Simulation summary

| formula | space group | system | method | remark | reciprocal of the direction-averaged inverse hole effective mass [m0] |
|---|---|---|---|---|---|
| orthorhombic CsKN<sub>4</sub>NbV | Pmm2 | m/n superlattice, m = 2, n = 2 | r2SCAN | doubtful | 0.376 |